DFT results

Formula & System & Functional & Quadrupole coupling eQVzz/h of ¹¹⁵In [MHz] & Net spin on the atom (in its Voronoi cell) [electrons] \\
\hline
c-In$_2$O$_3$ & indium-site iridium (Ir$_\text{In}$), charge +1, spin 1/2, on the In site with 6 O at a mean 2.18 Å, about Ci symmetry, nucleus: In with 6 O at 2.13 to 2.26 Å, 3.35 Å from the atom with the most spin, mean of 2 alike & PBEsol on HSE06 geometries & 150 & -0.001 \\